First-principles data

| Formula | Space group | Method | Result |
|---|---|---|---|
| Sn$_3$Sr$_2$ | Immm | DFT (r2SCAN) | calculated band-gap energy 0.0 eV |
| LaPt2GeSb | P21/m | DFT (r2SCAN) | electric field gradient V$_{zz}$ at La -3.98 ×10²¹ V/m²; EFG asymmetry parameter η at the La site 0.39; magnitude of the La quadrupole coupling constant 19.8 MHz; highest nuclear quadrupole resonance frequency of lanthanum 4.18 MHz; electric field gradient V$_{zz}$ at Ge -6.03 ×10²¹ V/m²; EFG asymmetry parameter η at the Ge site 0.19 |